Simulation summary

Formula; Case; Theory; Remark; Result
amorphous InGaZnO_x (In/Ga/Zn molar ratio 1/3/6); metal atom (of those within 4 Å) whose 1s level changes most at an O vacancy (charge +2); HSE06 ΔSCF on r2SCAN geometries; "not checked against measurements; a learned potential made the glass; some sites aren't minima in HSE06; some sites include a lasting rearrangement of the glass"; 1σ scatter in ΔEB(Zn 2p) over 12 sites where the atom is Zn 0.44 eV
amorphous In-Ga-Zn oxide (In:Ga:Zn = 1:2:1); "metal with a share of the trapped electrons at interstitial H (charge -1; with two electrons trapped on metals)"; HSE06 ΔSCF on r2SCAN geometries; "not checked against measurements; a learned potential made the glass; some sites may ionize in a larger cell; some sites include a lasting rearrangement of the glass; most sites are probably less stable than at charge +1"; 1σ scatter in ΔEB(Zn 2p) over 4 sites where the atom is Zn 0.34 eV